DFT results

With DFT-r2SCAN, we obtain for Pa3RhPt2P3 (P-6m2) a net magnetization of 0.00 μB per atom.
With DFT-r2SCAN, we obtain for CeAl2Si2 (P-3m1) a max. atomic moment of 0.99 μB, a volume magnetization μ_0M of 0.12 T, a magnitude of the spin polarisation P at the Fermi energy of 30 % and an energy by which FM order is favored over the best competing order of 5 meV per magnetic atom.